DFT results

- (100) Hf2IrSi2 surface [Immm], film 3.8 angstroms in thickness: DFT-LDA (remark: doubtful: it includes the strain energy of another functional's geometry) E_surf 2.89 J/m²
- (100) BaNa2Se4Si surface [I-42m], film 7.4 angstroms in thickness: AM05 (remark: doubtful: it includes the strain energy of another functional's geometry) E_surf 0.32 J/m²
- MnPdAl2 [P4/mmm], (110) surface, 8.0 Å film: vdW-DF-C09 (remark: doubtful: it includes the strain energy of another functional's geometry) E_surf 2.12 J/m²
- (110) InPtY2 surface [P4/mmm], film 5.0 angstroms in thickness: DFT (PBEsol) E_surf 1.02 J/m²
- CoNiSi4 [Pmmn], (100) surface, 5.6 Å film: r2SCAN meta-GGA E_surf 1.81 J/m²
- (010) Mo3V surface [Immm], film 8.7 angstroms in thickness: PET-MAD-S 1.6 (machine-learned potential) E_surf 2.99 J/m²
- Ti3MoPt [Cmcm], (001) surface, 4.4 Å film: HSE06 hybrid DFT (remark: doubtful: it includes the strain energy of another functional's geometry) E_surf 2.26 J/m²
- (100) CN2Sc6 surface [C2/m], film 13.7 angstroms in thickness: DFT (PBEsol) E_surf 1.31 J/m²
- (11-20) AsB4PSb2 surface [R3m], film 3.5 angstroms in thickness: HSE06 hybrid DFT (remark: doubtful: it includes the strain energy of another functional's geometry) E_surf 0.93 J/m²
- (11-20) Cl6InRbSn surface [P312], film 3.5 angstroms in thickness: DFT (PBEsol) E_surf 0.13 J/m²
- (001) marcasite-type ruthenium dinitride surface, film 6.7 angstroms in thickness: WC E_surf 1.88 J/m²
- (100) Ga3Sr2 surface [Fdd2], film 15.6 angstroms in thickness: DFT (PBEsol) E_surf 0.77 J/m²
- Mg2HfO4 [C2/m], (100) surface, 10.6 Å film: SevenNet-0 (machine-learned potential) E_surf 0.64 J/m²
- (110) AlMg3Sr4 surface [P4/mmm], film 8.6 angstroms in thickness: SevenNet-0 (machine-learned potential) E_surf 0.27 J/m²
- HgZn2O3 [Fdd2], (010) surface, 10.2 Å film: PET-OMat-S (machine-learned potential) E_surf 0.50 J/m²
- (110) AlFe2W surface [P4/mmm], film 4.0 angstroms in thickness: optB86b-vdW (remark: doubtful: it includes the strain energy of another functional's geometry) E_surf 2.84 J/m²
- (100) Cr3V2W surface [Cmmm], film 4.1 angstroms in thickness: HSEsol (remark: doubtful: it includes the strain energy of another functional's geometry) E_surf 3.66 J/m²
- V4Mo [R-3m], (0001) surface, 8.7 Å film: r2SCAN meta-GGA E_surf 3.17 J/m²
- (100) HfMgZn surface [P4/nmm], film 9.6 angstroms in thickness: optB88-vdW (remark: doubtful: it includes the strain energy of another functional's geometry) E_surf 1.36 J/m²
- (11-20) H6NiSr surface [R-3m], film 11.6 angstroms in thickness: DFT-LDA (remark: doubtful: it includes the strain energy of another functional's geometry) E_surf 0.73 J/m²
- barium metaniobate (BaNb2O6) [Pbam], (100) face, film 12.1 angstroms in thickness: HSEsol (remark: doubtful: it includes the strain energy of another functional's geometry) E_surf 0.79 J/m²
- (110) ordered NbW0.5Mo0.5 surface [P4/mmm], film 4.5 angstroms in thickness: r2SCAN+rVV10 E_surf 3.16 J/m²
- (001) AuCsSe2Te surface [C2/c], film 14.5 angstroms in thickness: OFR2 (remark: doubtful: it includes the strain energy of another functional's geometry) E_surf 0.13 J/m²
- (110) AgCl6Fr2Sc surface [Fm-3m], film 7.3 angstroms in thickness: r2SCAN meta-GGA E_surf 0.23 J/m²